DFT results

With transition-state theory on ωB97M-V//r2SCAN+rVV10, we obtain for PH3 adsorbed on H-capped silicon (100)-(2×1) surface, one H on each atom of the dimers (A = 1.18 nm² per cell) (remark: not checked against measurements) a log10 of the rate constant of molecular desorption in s⁻¹ (150 °C) of 12.3, a log10 of the rate constant of molecular desorption in s⁻¹ (250 °C) of 12.7, a log10 of the rate constant of molecular desorption in s⁻¹ (350 °C) of 12.9 and a log10 of the rate constant of molecular desorption in s⁻¹ (450 °C) of 13.1.
With transition-state theory on rev-vdW-DF2//r2SCAN+rVV10, we obtain for H2 adsorbed on a full inhibitor layer of trimethoxy(phenyl)silane (bound by SiPh(OMe)3 + H* → SiC8H11O2* + CH4O; 2.1 per nm²) on amorphous SiO₂ with 4.1 OH/nm² (A = 1.45 nm² per cell) (remark: r2SCAN+rVV10 missed its lab check on layers' densities and losses; one patch of a glass that a learned potential made; the slab has a lower form) a log10 of the rate constant of molecular desorption in s⁻¹ (150 °C) of 12.5, a log10 of the rate constant of molecular desorption in s⁻¹ (250 °C) of 12.4, a log10 of the rate constant of molecular desorption in s⁻¹ (350 °C) of 12.3 and a log10 of the rate constant of molecular desorption in s⁻¹ (450 °C) of 12.2.
Calculations on bis(ethylcyclopentadienyl)ruthenium adsorbed on a full inhibitor layer of 1-octanethiol (bound by OctSH → C8H17S* + ½ H2; 6.1 per nm²), less one molecule per cell, on bare Cu(111) (1.48 nm² cell) with transition-state theory on r2SCAN+rVV10 (remark: not checked against measurements; with estimated vibrations) yield a log10 of the rate constant of molecular desorption in s⁻¹ (150 °C) of 11.9.
With transition-state theory on r2SCAN+rVV10, we obtain for H2 adsorbed on amorphous Si₃N₄ surface with 4.3 NH₂ and 4.3 NH groups per nm² after MoOF₄ reacts with N-H* to form N-MoOF₃* and release HF (A = 1.16 nm² per cell) (remark: not checked against measurements; one patch of a glass that a learned potential made; the slab has a lower form) a log10 of the rate constant of molecular desorption in s⁻¹ (350 °C) of 13.0 and a log10 of the rate constant of molecular desorption in s⁻¹ (450 °C) of 13.0.
With transition-state theory on optB88-vdW//r2SCAN+rVV10, we obtain for bis(ethylcyclopentadienyl)ruthenium adsorbed on a full inhibitor layer of pyrrole (bound by pyrrole → C4H4N* + ½ H2; 3.9 per nm²) on pristine (100) surface of TiN (A = 1.78 nm² per cell) (remark: not checked against measurements; the inhibitors move aside, over an unknown barrier; with estimated vibrations) a log10 of the rate constant of molecular desorption in s⁻¹ (150 °C) of 10.4, a log10 of the rate constant of molecular desorption in s⁻¹ (250 °C) of 11.9 and a log10 of the rate constant of molecular desorption in s⁻¹ (350 °C) of 12.9.
Calculations on bis(cyclopentadienyl)dimethylhafnium adsorbed on a full inhibitor layer of trimethoxy(propyl)silane (bound by Si(nPr)(OMe)3 + H* → SiC5H13O2* + CH4O; 2.5 per nm²) on amorphous HfO₂ with 6.7 OH/nm² (A = 1.19 nm² per cell) with transition-state theory on rev-vdW-DF2//r2SCAN+rVV10 (remark: not checked against measurements; one patch of a glass that a learned potential made; with estimated vibrations) yield a log10 of the rate constant of molecular desorption in s⁻¹ (150 °C) of 11.9.
With transition-state theory on optB88-vdW//r2SCAN+rVV10, we obtain for isopropoxodimethylaluminium adsorbed on a full inhibitor layer of butanethiol (bound by BuSH → C4H9S* + ½ H2; 5.7 per nm²) on bare Ru(0001) (1.57 nm² cell) (remark: not checked against measurements; with estimated vibrations) a log10 of the rate constant of molecular desorption in s⁻¹ (150 °C) of 12.0.
Calculations on H2 adsorbed on a full inhibitor layer of methanesulfonic acid (bound by MeSO3H + OH* → CH3SO3* + H2O; 3.6 per nm²) on amorphous Al₂O₃ with 7.2 OH/nm² (A = 1.11 nm² per cell) with transition-state theory on ωB97M-V//r2SCAN+rVV10 (remark: r2SCAN+rVV10 missed its lab check on layers' densities and losses; one patch of a glass that a learned potential made; the reference surface relaxed to a lower form; the slab has a lower form) yield a log10 of the rate constant of molecular desorption in s⁻¹ (150 °C) of 12.9, a log10 of the rate constant of molecular desorption in s⁻¹ (250 °C) of 12.9, a log10 of the rate constant of molecular desorption in s⁻¹ (350 °C) of 12.8 and a log10 of the rate constant of molecular desorption in s⁻¹ (450 °C) of 12.8.
Calculations on tetraisopropoxohafnium adsorbed on a full inhibitor layer of acetic acid (bound by AcOH → C2H3O2* + ½ H2; 7.4 per nm²), less one molecule per cell, on bare W(110) (1.48 nm² cell) with transition-state theory on optB88-vdW//r2SCAN+rVV10 (remark: not checked against measurements; with estimated vibrations) yield a log10 of the rate constant of molecular desorption in s⁻¹ (150 °C) of 9.0, a log10 of the rate constant of molecular desorption in s⁻¹ (250 °C) of 11.1 and a log10 of the rate constant of molecular desorption in s⁻¹ (350 °C) of 12.5.
With transition-state theory on optB88-vdW//r2SCAN+rVV10, we obtain for Mo(CO)6 adsorbed on a full inhibitor layer of isopropanol (bound by iPrOH → C3H7O* + ½ H2; 3.9 per nm²), less one molecule per cell, on bare Mo(110) (1.54 nm² cell) (remark: not checked against measurements; with estimated vibrations) a log10 of the rate constant of molecular desorption in s⁻¹ (150 °C) of 11.8.
With transition-state theory on ωB97M-V//r2SCAN+rVV10, we obtain for PH3 adsorbed on Si₀.₅Ge₀.₅(100)-(2×1) slab with one H adsorbed on each atom of the surface dimers (A = 1.22 nm² per cell) (remark: not checked against measurements; one random arrangement of the alloy) a log10 of the rate constant of molecular desorption in s⁻¹ (150 °C) of 11.9, a log10 of the rate constant of molecular desorption in s⁻¹ (250 °C) of 12.4, a log10 of the rate constant of molecular desorption in s⁻¹ (350 °C) of 12.6 and a log10 of the rate constant of molecular desorption in s⁻¹ (450 °C) of 12.8.